DFT results

When CaAgAuAl2 (Imm2) is calculated with DFT-r2SCAN, the cell volume per atom is 20.5 Å3/atom.
When monoclinic silver zinc telluride AgZn₂Te₃ (#9) is calculated with r2SCAN+rVV10, the cell volume per atom is 28.8 Å3/atom.
We ran r2SCAN+rVV10 on monoclinic Tl₂SnCl₄F₂ (#12) and found that its cell volume per atom is 24.2 Å3/atom.
We ran DFT-r2SCAN on orthorhombic BaAg₂InSn intermetallic (#44) and found that its cell volume per atom is 27.2 Å3/atom.
We ran r2SCAN+U on orthorhombic Cs₃VCl₆·4H₂O (#71) and found that its cell volume per atom is 20.5 Å3/atom.
We ran DFT-r2SCAN on monoclinic lanthanum ruthenium tin nitride La₂Ru₂Sn₂N (#12) and found that its cell volume per atom is 21.8 Å3/atom.
When Ag6Sn (R-3m) is calculated with DFT-r2SCAN, the cell volume per atom is 18.2 Å3/atom.
When monoclinic CoNi₂ intermetallic (#11) is calculated with DFT-r2SCAN, the cell volume per atom is 10.6 Å3/atom.
We ran DFT-r2SCAN on monoclinic lithium samarium dysprosium sulfide Li₃SmDy₂S₆ (#12) and found that its cell volume per atom is 20.7 Å3/atom.
When monoclinic magnesium iron chloride MgFe₂Cl₈ (#12) is calculated with r2SCAN+U+rVV10, the cell volume per atom is 25.7 Å3/atom.
We ran r2SCAN+rVV10 on monoclinic francium rubidium copper oxide Fr₂Rb₂CuO₂ (#12) and found that its cell volume per atom is 38.7 Å3/atom.
We ran DFT-r2SCAN on Ni2CuSi4 (R-3m) and found that its cell volume per atom is 13.2 Å3/atom.
We ran DFT-r2SCAN on PtSi4P4 (P1) and found that its cell volume per atom is 17.9 Å3/atom.
We ran DFT-r2SCAN on orthorhombic strontium lanthanum copper oxide SrLa₃Cu₂O₈ (#38) and found that its cell volume per atom is 13.3 Å3/atom.
When orthorhombic cesium gold selenide CsAuSe₂ (#63) is calculated with r2SCAN+rVV10, the cell volume per atom is 40.5 Å3/atom.
We ran DFT-r2SCAN on V3P (I-4) and found that its cell volume per atom is 12.7 Å3/atom.